DFT results

zinc-blende AlP [F-43m], neutral P vacancy, 54-atom cell, P-rich; r2SCAN meta-GGA; E_f: 4.67 eV
ordered Cd0.25Zn0.75O [P3m1], neutral oxygen vacancy (site 2 of 4), 32-atom supercell, referenced to the pure elements; DFT (PBE) (remark: doubtful: it includes the strain energy of another functional's geometry); E_f: 3.48 eV
sodium gallate [R-3m], neutral hydrogen interstitial defect, 28-atom supercell, referenced to the pure elements; AM05 (remark: doubtful: it includes the strain energy of another functional's geometry); E_f: 2.71 eV
Ge11Si [P3m1], neutral silicon on the germanium site (site 8 of 11), 48-atom supercell, Si-rich conditions; DFT (PBEsol); E_f: 0.09 eV